We ran LDA (VWN) on LiMgLaPd2 (space group I-4m2) (+1.6% uniaxial strain along [100]) and found that its N(E) within ~0.2 eV of E_F is 0.489 states/eV per atom. We ran HSE06 hybrid DFT on Ag3Cu intermetallic (space group P4/mmm, no. 123) and found that its N(E) within ~0.2 eV of E_F is 0.232 states/eV per atom and its mean carrier speed at the Fermi energy is 12.11 10⁵ m/s. We ran DFT (PBEsol) on Mg3Zn2O5 (space group I4/mmm) (+3.6% shear strain between [001] and [100]) and found that its computed minimum direct energy gap is 3.014 eV. We ran r2SCAN meta-GGA on zinc aluminate spinel (uniaxially strained by -0.75% along [111]) and found that its static dielectric constant is 8.5. As measured, unstrained ZnAl2O4 (spinel, Fd-3m) has a static permittivity of 8.5 (ceramic, at microwave frequency). When stannite-type Cu2CdGeTe4 (+1.6% [001] uniaxial strain, lateral dimensions fixed) is calculated with r2SCAN meta-GGA (remark: without LO-TO splitting), the highest phonon wavenumber at q = 0 (without LO–TO splitting) is 217 cm⁻¹. When CdPb4SSe4 (space group I-4m2) is calculated with DFT (PBEsol), the lowest zone-center optical phonon frequency (negative if imaginary) is -30.73 cm⁻¹. We ran r2SCAN meta-GGA on ScHf3Nb2 intermetallic (space group P-62m, no. 189) and found that its mass density is 10.04 g/cc, its avg. NN distance r_NN is 3.048 Å, its cell length a is 5.452 Å, its c is 4.925 Å and its average Nb-site bond length (12 nearest neighbors) is 3.091 Å. We ran PET-OMat-S (machine-learned potential) on ordered AlSnSe1.5S0.5 (space group Fmm2, no. 42) and found that its lowest zone-center optical phonon frequency (negative if imaginary) is 42.69 cm⁻¹.